Simulation summary

Calculations on Pa3P4 (space group I-43d) with r2SCAN yield a G-modulus of 65 GPa and a Young's modulus of 168 GPa.